| Formula | Symmetry | System | Method | Result |
|---|---|---|---|---|
| Co2AlSi2 | P-3m1 | Ga substituting for Co, 1 in 12 | SevenNet-0 (machine-learned potential) | substitution energy 2.17 eV |
| MgScRhPt | F-43m | (110) surface plane, 6.7 Å film | r2SCAN meta-GGA | mean distance to the nearest neighbour 2.684 Å; distance between the film's outermost nuclei 4.859 Å; shortest distance between two atoms 2.614 Å |